Computed values

compound & space group & system & theory & remark & result \\
\hline
Ti$_4$TaWAl$_6$ & No. 12 & - & TM & - & volume 15.7 Å³/atom \\
TaN$_2$F$_4$ & No. 2 & uniaxial [001] strain of -1.5% & rVV10 & without LO-TO splitting & top optical phonon 2316 cm-1 \\
BaNi$_2$As$_2$ & No. 164 & - & PET-OMat-S (machine-learned potential) & - & shear modulus (Hill average) 28.06 GPa; Young's modulus (Hill average) 74.33 GPa; elastic constant C11 105.3 GPa; elastic constant C12 49.80 GPa; elastic constant C13 49.69 GPa; elastic constant C33 128.4 GPa \\
ZrNiZnAl & P-3m1 & on the lattice of ZrNiAuAl & HSE12s+SOC & - & density of states within about 0.2 eV of the Fermi level 0.428 states/eV per atom \\
SrCu & No. 166 & - & PBEsol+D3(BJ) & - & density of states within about 0.2 eV of the Fermi level 0.565 states/eV per atom; mean Fermi velocity 4.894 10⁵ m/s \\
Al$_3$As$_2$N & No. 36 & - & r2SCAN+rVV10 & - & volume 17.5 Å³/atom \\
Zn$_3$S$_2$Te & No. 119 & uniaxial [001] strain of -1.5% & GGA-PBEsol & - & volume 21.8 Å³/atom \\
TiNbAu & No. 129 & - & HSE & - & volume 17.1 Å³/atom \\
SmAs2O4Br & P4/mmm & - & HSE & - & computed band gap 0.00 eV \\
Co$_2$RhAl$_3$ & No. 123 & - & GGA-PBEsol & - & density of states within about 0.2 eV of the Fermi level 0.426 states/eV per atom; spin polarisation near the Fermi level 15.36 %; largest spin moment on one atom 0.106 μB \\
GeSiO4 & Cmmm & +1.6% biaxial strain in the (010) plane & WC & - & volume 8.9 Å³/atom \\
LaFeF$_6$ & No. 225 & (110) biaxial strain, ε = -1.6% & PET-OMat-S (machine-learned potential) & - & lowest optical phonon at the zone centre (negative if imaginary) -53.18 cm⁻¹ \\
LaHf2CoIr & Cmcm & - & HSE & - & density of states within about 0.2 eV of the Fermi level 0.710 states/eV per atom \\
Sr$_2$Y & No. 166 & - & GGA-PBEsol & - & density of states within about 0.2 eV of the Fermi level 1.921 states/eV per atom; mean Fermi velocity 1.564 10⁵ m/s; Drude plasma energy (mean over directions) 2.013 eV; Drude plasma energy (along c) 2.018 eV; resistivity times mean free path, ρλ (mean over directions) 21.70 10⁻¹⁶ Ω m²; resistivity times mean free path, ρλ (in the basal plane) 21.58 10⁻¹⁶ Ω m² \\
LiSr2CuAs2 & P-6m2 & - & HSE & doubtful & mean electron mass 0.13 m_e \\
PtMnS$_4$ & No. 10 & - & HSE & not the ground state & net moment 0.50 μB/atom \\
ZrNbO$_4$F & No. 17 & - & SevenNet-l3i5 (machine-learned potential) & - & bulk modulus 131 GPa \\
Ir$_2$CuAl & No. 99 & - & GGA-PBEsol & - & bulk modulus 245 GPa \\
Al$_4$N$_2$AsSb & No. 25 & - & WC & - & density of states within about 0.4 eV of the Fermi level 0.196 states/eV per atom \\
Ti$_2$Al$_3$ & No. 12 & - & GGA-PBEsol & - & energy of formation -0.32 eV/atom \\
BaZn2SnGe & Imm2 & - & GGA-PBEsol & - & energy of formation -0.36 eV/atom \\
Ta$_2$RhPd & No. 123 & - & GGA-PBEsol & - & energy of formation -0.40 eV/atom \\
CdPb$_2$HgSTe$_3$ & No. 6 & - & r²SCAN & - & volume 37.1 Å³/atom \\
TiIrZnAl & F-43m & - & GGA-PBEsol & - & volume 14.1 Å³/atom \\